{"formula": "RbPH2", "sg": "C2/c", "xc": "r2SCAN", "average partial charge on rubidium by Bader partitioning [e]": 0.81, "average partial charge on phosphorus by Bader partitioning [e]": 0.31, "average partial charge on hydrogen by Bader partitioning [e]": -0.56}
{"formula": "Zn5ZrMg4", "sg": "P4/mmm", "xc": "r2SCAN", "average partial charge on magnesium by Bader partitioning [e]": 1.54, "average partial charge on zirconium by Bader partitioning [e]": 1.04, "average partial charge on zinc by Bader partitioning [e]": -1.44}